Computed values

| Crystal | System | Method | Remark | Result |
|---|---|---|---|---|
| Si(001)-(2×1):H surface, apart from the reacting sites | reaction H* + Br* → HBr(g) (recombinative desorption) at neighbouring atoms of two dimers in one row (Si-H and Ge-Br), surface supercell of 2.36 nm² | HSE06-D3(BJ)//r2SCAN+rVV10 | r2SCAN+rVV10 missed its lab check on barriers; no saddle was found | activation barrier 2.93 eV |
| methylated amorphous SiO2 (a model of SiOCH), with 2.8 Si-CH3 and 1.4 OH per nm², carrying the product of O-H* + MoOF4 → O-MoOF3* + HF | reaction MoOF3* + H2 → MoHOF2* + HF, 1.45 nm² cell | rev-vdW-DF2//r2SCAN+rVV10 | not checked against measurements; one patch of a glass that a learned potential made; the reference surface relaxed to a lower form; the slab may have a lower form | activation barrier (from the adsorbed state) 1.52 eV; transition-state energy (relative to the separated reactants) 1.41 eV; reaction energy (from the separated reactants to the adsorbed products) 0.67 eV; reaction energy (from the separated reactants to the separated products) 1.22 eV; desorption energy of the gaseous product 0.56 eV |
| amorphous Si₃N₄ surface with 4.3 NH₂ nm⁻² and 4.3 NH nm⁻² | reaction MeSH → SMe* + H* (by S-H scission, opening one of the surface's Si-N bonds; MeSH = methanethiol), supercell area of 1.16 nm² | r2SCAN+rVV10 | this method missed its lab check on barriers; its edge-sharing tetrahedra may be unusually reactive; one patch of a glass that a learned potential made; the slab has a lower form | activation barrier (from the adsorbed state) 0.70 eV; transition-state energy (relative to the separated reactants) 0.09 eV |
| Si(111), with one H on each top Si atom | etch step (*Si)SiH2Cl + HCl(g) → *SiH + SiH2Cl2(g) (HCl breaking the last Si-Si back bond), 1.15 nm² cell | rev-vdW-DF2//r2SCAN+rVV10 | r2SCAN+rVV10 missed its lab check on barriers | activation barrier (from the adsorbed state) 1.41 eV; transition-state energy (relative to the separated reactants) 1.19 eV; reverse barrier (from the adsorbed products) 1.95 eV |
| bare (100) face of TiN | reaction imidazole → N2C3H3* + H* (by N-H scission, with the H going to the surface's N), supercell area of 1.16 nm² | r2SCAN+rVV10 | this method missed its lab check on barriers; its electronic state is in doubt | activation barrier (from the adsorbed state) 0.87 eV |
| amorphous HfO₂ with 6.7×10¹⁴ OH/cm² | reaction O-H* + SiPh(OMe)3 → O-SiPh(OMe)2* + MeOH (SiPh(OMe)3 = trimethoxy(phenyl)silane), supercell area of 1.19 nm² | optB88-vdW//r2SCAN+rVV10 | r2SCAN+rVV10 missed its lab check on barriers; includes a surface proton's move; one patch of a glass that a learned potential made; the saddle covers only part of the step | activation barrier (from the adsorbed state) 0.68 eV |